* amorphous In-Ga-Zn-O (In:Ga:Zn = 5:1:6), Zn atom (bonded to 5 O; 3.20 Å from the defect) at an O vacancy with one H 2.7 Å away (charge -1; as H on metal; the missing O was bonded to 2 In and 2 Zn; the metals nearest to the vacant site are In at 1.7 Å, Zn at 1.9 Å, In at 2.0 Å, Zn at 2.7 Å and Ga at 3.6 Å): r2SCAN (remark: not checked against measurements; a learned potential made the glass; it may ionize in a larger cell; metals trap two of the electrons, and in HSE06 such forms are almost never as stable as charge +1; without the cell's charged background, about 0.2 eV higher per unit of positive charge; with the core hole its sign may differ) initial-state Zn 1s binding energy relative to the average for zinc in the defect-free film 0.12 eV, initial-state Zn 1s core-level binding energy shift relative to the same atom in the defect-free structure 0.00 eV
* amorphous In-Zn oxide (In:Zn = 1:2), Zn atom (bonded to 5 O; to 4 O without the defect; 2.14 Å from the defect) at an O vacancy (charge +2; the missing O was bonded to 2 In and 2 Zn; nearest metals Zn at 2.1 Å, Zn at 2.3 Å, In at 2.4 Å, In at 2.4 Å and Zn at 2.8 Å): r2SCAN (remark: not checked against measurements; a learned potential made the glass; includes a lasting rearrangement of the glass; without the cell's charged background, about 0.2 eV higher per unit of positive charge; with the core hole its sign may differ) initial-state Zn 1s binding energy relative to the average for zinc in the defect-free film -0.28 eV, initial-state Zn 1s core-level binding energy shift relative to the same atom in the defect-free structure -0.06 eV
* amorphous indium-zinc oxide (1:5 In:Zn), Zn atom (bonded to 3 O and 1 H; to 4 O without the defect; 1.68 Å from the defect) at interstitial H (charge -1; as H on metal; nearest metals Zn at 1.7 Å, Zn at 1.7 Å, Zn at 2.6 Å, In at 2.6 Å and In at 3.3 Å): r2SCAN (remark: not checked against measurements; a learned potential made the glass; usually not the lowest form at this charge; without the cell's charged background, about 0.2 eV higher per unit of positive charge; with the core hole its sign may differ) initial-state Zn 1s binding energy relative to the average for zinc in the defect-free film 0.58 eV, initial-state Zn 1s core-level binding energy shift relative to the same atom in the defect-free structure 0.53 eV
* amorphous In-Ga-Zn-O (In:Ga:Zn = 1:3:6), Zn atom (bonded to 4 O; 3.76 Å from the defect) at an O vacancy holding two H (charge 0; as two H on metals; the missing O was bonded to 1 Ga and 3 Zn; nearest metals Ga at 1.6 Å, Zn at 2.1 Å, Zn at 2.2 Å, Zn at 2.7 Å and Zn at 3.4 Å): r2SCAN (remark: not checked against measurements; a learned potential made the glass; with the core hole its sign may differ) initial-state Zn 1s binding energy relative to the average for zinc in the defect-free film 0.10 eV, initial-state Zn 1s core-level binding energy shift relative to the same atom in the defect-free structure 0.08 eV
* amorphous In-Ga-Zn-O (In:Ga:Zn = 5:1:3), Zn atom (neighbours O at 1.90, 1.97, 1.98 and 2.00 Å; nearest metal Zn at 2.68 Å), defect-free, melt-quenched sample 6: r2SCAN (remark: not checked against measurements; a learned potential made the glass) initial-state Zn 1s binding energy relative to the average for zinc in the defect-free film 0.03 eV
* amorphous Ga-Zn oxide (Ga:Zn = 1:5), Zn atom (bonded to 4 O; 2.43 Å from the defect) at interstitial H (charge -1; as a hydroxyl; nearest metals Zn at 2.2 Å, Zn at 2.4 Å, Zn at 2.4 Å, Zn at 2.4 Å and Zn at 2.8 Å): r2SCAN (remark: not checked against measurements; a learned potential made the glass; it may ionize in a larger cell; metals trap two of the electrons, and in HSE06 such forms are almost never as stable as charge +1; includes a lasting rearrangement of the glass; without the cell's charged background, about 0.2 eV higher per unit of positive charge; with the core hole its sign may differ) initial-state Zn 1s binding energy relative to the average for zinc in the defect-free film -0.20 eV, initial-state Zn 1s core-level binding energy shift relative to the same atom in the defect-free structure 0.10 eV
* amorphous indium-zinc oxide (1:1 In:Zn), Zn atom (neighbours O at 1.91, 1.94, 2.16 and 2.26 Å; nearest metal Zn at 2.87 Å; 1.75 Å from the defect) at an O vacancy (charge +2; the missing O was bonded to 3 In and 1 Zn; nearest metals Zn at 1.8 Å, In at 2.5 Å, In at 2.7 Å, In at 2.7 Å and Zn at 3.0 Å): r2SCAN (remark: not checked against measurements; a learned potential made the glass; includes a lasting rearrangement of the glass; without the cell's charged background, about 0.2 eV higher per unit of positive charge; with the core hole its sign may differ) initial-state Zn 1s binding energy relative to the average for zinc in the defect-free film 1.22 eV, initial-state Zn 1s core-level binding energy shift relative to the same atom in the defect-free structure 1.02 eV
* amorphous indium-zinc oxide (1:3 In:Zn), Zn atom (bonded to 4 O; 2.45 Å from the defect) at an O vacancy with one H 3.9 Å away (charge -1; as H on metal; the missing O was bonded to 1 In and 3 Zn; the metals nearest to the vacant site are Zn at 1.5 Å, Zn at 1.7 Å, Zn at 1.8 Å, Zn at 2.6 Å and Zn at 2.9 Å): r2SCAN (remark: not checked against measurements; a learned potential made the glass; metals trap two of the electrons, and in HSE06 such forms are almost never as stable as charge +1; without the cell's charged background, about 0.2 eV higher per unit of positive charge; with the core hole its sign may differ) initial-state Zn 1s binding energy relative to the average for zinc in the defect-free film -0.36 eV, initial-state Zn 1s core-level binding energy shift relative to the same atom in the defect-free structure 0.00 eV
* amorphous Ga-Zn oxide (Ga:Zn = 2:1), Zn atom (bonded to 4 O; 3.56 Å from the defect) at an O vacancy (charge 0; the missing O was bonded to 2 Ga and 1 Zn; nearest metals Ga at 1.2 Å, Ga at 1.5 Å, Zn at 2.7 Å, Ga at 3.5 Å and Zn at 3.6 Å): r2SCAN (remark: not checked against measurements; a learned potential made the glass; includes a lasting rearrangement of the glass; with the core hole its sign may differ) initial-state Zn 1s binding energy relative to the average for zinc in the defect-free film -0.10 eV, initial-state Zn 1s core-level binding energy shift relative to the same atom in the defect-free structure 0.28 eV
* amorphous In-Ga-Zn oxide (In:Ga:Zn = 2:1:3), Zn atom (bonded to 4 O; 2.61 Å from the defect) (the lower in shift of 2 such) at an O vacancy holding two H (charge +2; as one H on metal and a hydroxyl; the missing O was bonded to 3 In and 1 Zn; nearest metals In at 2.0 Å, Zn at 2.3 Å, In at 2.4 Å, In at 2.8 Å and Zn at 2.8 Å): r2SCAN (remark: not checked against measurements; a learned potential made the glass; without the cell's charged background, about 0.2 eV higher per unit of positive charge; with the core hole its sign may differ) initial-state Zn 1s binding energy relative to the average for zinc in the defect-free film -0.01 eV, initial-state Zn 1s core-level binding energy shift relative to the same atom in the defect-free structure -0.20 eV
* amorphous In-Ga-Zn-O (In:Ga:Zn = 1:1:2), Zn atom (bonded to 5 O; 2.77 Å from the defect) at interstitial H (charge -1; as a hydroxyl; nearest metals Zn at 2.5 Å, Ga at 2.5 Å, Zn at 2.6 Å, Ga at 2.7 Å and Zn at 2.8 Å): r2SCAN (remark: not checked against measurements; a learned potential made the glass; metals trap two of the electrons, and in HSE06 such forms are almost never as stable as charge +1; includes a lasting rearrangement of the glass; without the cell's charged background, about 0.2 eV higher per unit of positive charge; with the core hole its sign may differ) initial-state Zn 1s binding energy relative to the average for zinc in the defect-free film -0.48 eV, initial-state Zn 1s core-level binding energy shift relative to the same atom in the defect-free structure -0.23 eV
* amorphous gallium-zinc oxide (1:1 Ga:Zn), Zn atom (bonded to 4 O; 3.59 Å from the defect) at an O vacancy (charge +2; the missing O was bonded to 2 Ga and 1 Zn; nearest metals Ga at 1.8 Å, Zn at 2.5 Å, Ga at 2.6 Å, Ga at 2.7 Å and Ga at 3.4 Å): r2SCAN (remark: not checked against measurements; a learned potential made the glass; includes a lasting rearrangement of the glass; without the cell's charged background, about 0.2 eV higher per unit of positive charge; with the core hole its sign may differ) initial-state Zn 1s binding energy relative to the average for zinc in the defect-free film 0.42 eV, initial-state Zn 1s core-level binding energy shift relative to the same atom in the defect-free structure 0.04 eV